Calculated properties

r²SCAN+rVV10 predicts that a full inhibitor layer of tris(dimethylamino)(methyl)silane (bound by SiMe(NMe2)3 → SiC5H15N2* + C2H6N*) on clean tungsten (110) surface (1.48 nm² cell, 1.3 molecules per nm²) has a mean d(Si-W) of the bonds to the surface of 2.61 Å, a mean d(N-W) of the bonds to the surface of 2.32 Å, an average Bader partial charge of the largest surface-bound fragment of a molecule of -0.47 e and a change in the cell's dipole moment from the uninhibited surface (positive if its positive end points outward) of 1.76 e Å.